Task: estimate the DFT-PBE result for orthorhombic ordered Ga₀.₈Al₀.₂P(100) (Imm2, No. 44) (7.8 Å film).
Answer: ionization potential (IP) 5.46 eV

Q: What does DFT (LDA) give for a neutral Hg-on-Zn antisite in MgHgZnTe3 (P3m1) (24-atom cell, from the pure elements) (remark: doubtful: it includes the strain energy of another functional's geometry)?
A: The formation enthalpy is 0.23 eV.

Q: What does optB88-vdW give for monoclinic LaScNb₂O₈ (Cm, No. 8) (remark: doubtful)?
A: The me* is 1.56 m0.

Task: estimate the DFT-PBEsol result for orthorhombic strontium difluoride(001) (Pnma, No. 62) (11.1 Å film).
Answer: surface energy γ 0.54 J/m^2
When SrF2 (fluorite, Fm-3m) is measured, the surface energy is 0.42 J/m² (controlled cleavage).

Q: What does DFT-PBE give for tetragonal ordered Zr₀.₅Hf₀.₅O₂(100) (I4̄m2, No. 119) (8.0 Å film)?
A: The E_vac − E_CBM is 2.77 eV.

Q: What does MS2 give for the neutral H interstitial in tetragonal ordered Ge₀.₅Si₀.₅O₂ (P4̄2₁m, No. 113) (24-atom cell, from the pure elements) (remark: doubtful: it includes the strain energy of another functional's geometry)?
A: The formation enthalpy is 3.22 eV.

Q: What does DFT-r2SCAN give for monoclinic Pd₇Ga₃ (C2/m, No. 12)?
A: The DOS within ~0.4 eV of EF is 0.299 states/eV per atom.

Task: estimate the PBE+D3 result for fcc copper(111) (8.4 Å film).
Answer: DOS within ~0.2 eV of EF 0.333 states/eV per atom

Task: estimate the DFT (LDA) result for tetragonal hafnium(IV) oxide(100) (P4₂/nmc, No. 137) (7.1 Å film).
Answer: E_vac − E_CBM 2.41 eV
Experiment gives HfO2 (phase not stated) an electron affinity of 2.5 eV.

Q: What does DFT-PBEsol give for monoclinic Si₂CGe (Cm, No. 8)?
A: The unit cell dimension a is 11.43 Å, the b-axis length is 3.410 Å, the c lattice constant is 6.201 Å and the cell angle beta (conventional cell) is 99.58 degrees.

Q: What does DFT-PBEsol give for cubic cobalt monogermanide(110) (Pm3̄m, No. 221) (12.2 Å film)?
A: The DOS within ~0.2 eV of EF is 0.649 states/eV per atom, the spin polarization near the Fermi level is -5.42 % and the maximum atom-resolved spin moment is 0.692 Bohr magnetons.

Q: What does DFT-r2SCAN give for rock-salt zirconium(III) nitride?
A: The unit cell dimension a is 4.586 Å.
Experimentally, it has a = 4.576 Å (cubic, combustion-synthesized powder).

Q: What does DFT-PBE give for a neutral O-site vacancy (3-fold site) in fergusonite yttrium orthotantalate (C2/c, No. 15) (24-atom cell)?
A: The maximum host-atom displacement is 0.268 Å.

Task: estimate the DFT-PBEsol result for B incorporated on the C sublattice (next to 4 Si) in tetragonal ordered Si₀.₅Ge₀.₅C (P4̄m2, No. 115) (1 in 16).
Answer: ΔE_sub 1.85 eV

Task: estimate the DFT-PBE result for the neutral N interstitial in hexagonal molybdenum monoarsenide (P6₃/mmc, No. 194) (32-atom cell, Mo-rich) (remark: doubtful: it includes the strain energy of another functional's geometry).
Answer: formation enthalpy 2.13 eV

Task: estimate the PET-MAD-S 1.6 (machine-learned potential) result for rhombohedral SnGe₃Si₄C₈ (R3m, No. 160).
Answer: formation energy per atom 0.12 eV per atom